Simulation summary

At the rVV10 level, C16H30Si2 (P-1) (at 0.5 GPa) shows a calculated smallest direct gap of 3.636 eV.

According to MACE-MPA-0 (machine-learned potential), Al5Ga3P7As (R3m, #160) (under biaxial strain of -0.75% in the (0001) plane) has an energy relative to the unstrained cell of 1.393 meV/atom and a mean in-plane stress, positive in tension of -1.419 GPa.

According to HSE06, Al4InN2P3 (R3m, #160) (under biaxial strain of +1% in the (0001) plane) has a calculated band gap of 0.7 eV.

According to PET-OMAD-S (machine-learned potential), Sn3Ru7 (C2/m, #12) (remark: without LO-TO splitting) has a highest zone-center phonon of 231 cm⁻¹.

According to HSE06, Al4Cu2Rh (Cmmm, #65) (under biaxial strain of +2% in the (001) plane) has a density of states within about 0.2 eV of the Fermi level of 0.190 states/eV per atom.

According to r2SCANh, Sn2HfS5Se (Cm, #8) (at 1 gigapascals) has a calculated smallest direct gap of 1.919 eV.

At the rev-vdW-DF2 level, CrPTe3 (C2/m) (-2% biaxial strain in the (001) plane) shows a longest distance from Cr to its first shell of neighbours of 2.700 Å and a strain normal to the (001) plane of 1.796 %.

At the r2SCAN level, In3Ta2 (P4/m, #83) shows a density of 11.79 g/cm³, a mean distance to the nearest neighbour of 2.883 Å, a lattice constant a of 6.615 Å, a lattice constant c of 4.547 Å and a mean distance from the Ta site to its 12 nearest neighbours of 3.042 Å.

According to HSE06+D3(BJ), C7H11NO4 (P21, #4) has a calculated smallest direct gap of 6.416 eV.

At the PBEsol level, ThCu2Sb2 (P-3m1) (+1.5% biaxial strain in the (0001) plane) shows a density of states within about 0.2 eV of the Fermi level of 0.180 states/eV per atom, an energy relative to the unstrained cell of 5.863 meV/atom and a mean in-plane stress, positive in tension of 2.724 GPa.

According to PBEsol, Co5Ir2 (R-3m, #166) (under biaxial strain of +2.25% in the (0001) plane) has a strain normal to the (0001) plane of -1.283 %.

At the TASK level, BiYSr2O2Te3 (Cm, #8) (under biaxial strain of +2.4% in the (001) plane) shows a calculated smallest direct gap of 2.860 eV.

At the PBEsol level, RbSeO2F (P21/m, #11) (under biaxial strain of +0.8% in the (001) plane) shows a calculated smallest direct gap of 3.342 eV.

At the PBEsol level, Sc3Ag2In (P4/mmm) shows a lowest optical phonon at the zone centre (negative if imaginary) of 76.88 cm⁻¹.

According to PBEsol+DMFT, Zr2CoNiSb2 (P-4m2) (on the lattice of Zr2CoNiBi2) has a largest lasting moment of a d shell in the paramagnet of 0.103 μB, a largest instantaneous moment of a d shell of 1.377 μB and a mass enhancement of the quasiparticles of 1.082.

According to HSE06, VTiZrN4 (Cmc21, #36) has a volume of 10 Å³ per atom.

According to rev-vdW-DF2, BiSeBr (P63mc, #186) has a formation energy of -0.7 eV per atom.

At the r2SCAN level, Fe3MnB4 (Pmm2, #25) (remark: doubtful; without LO-TO splitting) shows a highest zone-center phonon of 806 cm⁻¹.

At the BEEF-vdW level, CoCaS2O8 (C2/m, #12) (uniaxial [100] strain of +1%, laterally clamped) shows a magnetic moment of 0.2 μB per atom.

According to PBEsol, SrBaO2 (P-6m2, #187) (uniaxial [11-20] strain of +2%, laterally clamped) has a lowest optical phonon at the zone centre (negative if imaginary) of 93.87 cm⁻¹, a mean electronic relative permittivity of 4.349 and a long-wavelength refractive index (mean over directions) of 2.086.

According to mBEEF, ZrSn2HfSe8 (P3m1, #156) (remark: doubtful: it includes the strain energy of another functional's geometry) has a formation energy of -0.9 eV per atom.

At the PBEsol level, AgBC4PN3 (R3m, #160) (uniaxial strain ε = +1.2% along [11-20]) shows an energy relative to the unstrained cell of 0.082 meV/atom and a uniaxial stress, positive in tension of 0.157 GPa.

At the r2SCAN+rVV10 level, cubic perovskite TaSrO3 (Pm-3m, #221) shows a density of states within about 0.2 eV of the Fermi level of 0.226 states/eV per atom.

At the LAK level, Ga3In5As8 (Pm, #6) (remark: doubtful: it includes the strain energy of another functional's geometry) shows an energy relative to the Pmm2 order with 38% unlike pairs of 4.522 meV/atom.